Computed values

α-Al2O3 in R-3c, Zn on Al's site next to Zr on Al's site, charge 0, atom: Zr with 6 O at 2.03 to 2.07 Å, part of the defect; HSE06 ΔSCF on r2SCAN geometries (remark: such values missed their lab check, which had only other elements); Zr 3d core-level binding energy shift relative to substitutional Zr on the Al site in charge state +1: -0.72 eV
amorphous oxide of Ga and Zn in the atomic ratio 5:1, O atom (bonded to 3 Ga; 2.61 Å from the defect) at an O vacancy holding one H (charge -1; as H on metal; the missing O was bonded to 3 Ga; nearest metals Ga at 1.9 Å, Ga at 2.0 Å, Ga at 2.5 Å, Ga at 2.9 Å and Zn at 3.0 Å); r2SCAN (remark: such values missed their lab check; a learned potential made the glass; metals trap two of the electrons; includes a lasting rearrangement of the glass; the sign means little, as η is near 1); ¹⁷O quadrupole coupling C_Q (eQV_zz/h): 4.18 MHz; electric field gradient asymmetry parameter: 0.93